Q: What does PBEsol+DMFT give for Ir2RhAl3 (space group Cmmm) (-2% biaxial strain in the (001) plane)?
A: The largest lasting moment of a d shell in the paramagnet is 0.037 μB, the largest instantaneous moment of a d shell is 1.109 μB and the mass enhancement of the quasiparticles is 1.020.

Q: What does PBEsol+DMFT give for VMoNbS6 (vanadium molybdenum niobium sulfide) (space group #8) (under biaxial strain of +1% in the (001) plane)?
A: The largest lasting moment of a d shell in the paramagnet is 0.344 μB, the largest instantaneous moment of a d shell is 1.789 μB and the mass enhancement of the quasiparticles is 1.253.

Q: What does PBEsol+DMFT give for Mo2ZnC (molybdenum zinc carbide) (space group #187)?
A: The largest lasting moment of a d shell in the paramagnet is 0.064 μB, the largest instantaneous moment of a d shell is 1.757 μB and the mass enhancement of the quasiparticles is 1.103.

Q: What does PBEsol+DMFT give for TiRhAl2 intermetallic (space group #99)?
A: The largest lasting moment of a d shell in the paramagnet is 0.206 μB, the largest instantaneous moment of a d shell is 1.644 μB and the mass enhancement of the quasiparticles is 1.159.

Q: What does PBEsol+DMFT give for LaRu2GeP (space group #107) (under biaxial strain of -1% in the (001) plane)?
A: The largest lasting moment of a d shell in the paramagnet is 0.072 μB, the largest instantaneous moment of a d shell is 1.452 μB and the mass enhancement of the quasiparticles is 1.074.

Q: What does PBEsol+DMFT give for La2Cr2O3S2 (space group I4/mmm) (remark: not the ground state)?
A: The largest lasting moment of a d shell in the paramagnet is 3.815 μB and the largest instantaneous moment of a d shell is 3.885 μB.

Q: What does PBEsol+DMFT give for Co2P2O7 (space group C2/m)?
A: The largest lasting moment of a d shell in the paramagnet is 2.915 μB and the largest instantaneous moment of a d shell is 2.930 μB.

Task: estimate the PBEsol+DMFT result for rhombohedral Ni3C.
Answer: largest lasting moment of a d shell in the paramagnet 0.057 μB, largest instantaneous moment of a d shell 1.051 μB and mass enhancement of the quasiparticles 1.353

Task: estimate the PBEsol+DMFT result for Ni8LiCu3 (space group P-3m1).
Answer: largest lasting moment of a d shell in the paramagnet 0.299 μB, largest instantaneous moment of a d shell 1.022 μB and mass enhancement of the quasiparticles 2.206

Q: What does PBEsol+DMFT give for Fe3NiB2 (iron nickel boride) (space group #42)?
A: The largest lasting moment of a d shell in the paramagnet is 1.414 μB, the largest instantaneous moment of a d shell is 2.139 μB and the mass enhancement of the quasiparticles is 2.621.

Q: What does PBEsol+DMFT give for Ta3W2Nb intermetallic (space group #123)?
A: The largest lasting moment of a d shell in the paramagnet is 0.144 μB, the largest instantaneous moment of a d shell is 1.739 μB and the mass enhancement of the quasiparticles is 1.027.

Task: estimate the PBEsol+DMFT result for FeB-type TiSi.
Answer: largest lasting moment of a d shell in the paramagnet 0.056 μB, largest instantaneous moment of a d shell 1.639 μB and mass enhancement of the quasiparticles 1.137